Calculated properties

formula  case  theory  ⁶⁹Ga nuclear quadrupole coupling eQV_zz/h [MHz]  ηQ  Voronoi spin population of the atom [electrons]  s contribution to the site's PAW-sphere spin magnetisation [electrons]  local p-channel spin population (PAW-sphere projection) [electrons]  d-orbital spin population in the atom's PAW sphere [electrons]
GaN (gallium nitride)  substitutional Ru on the Ga site (Ru_Ga), charge +2, spin 1/2, about Cs symmetry, nucleus: Ga with 4 N at 1.92 to 2.07 Å, 3.19 Å from the atom with the most spin  HSE06  38.8  0.17  0.013  0.002  0.011  0.002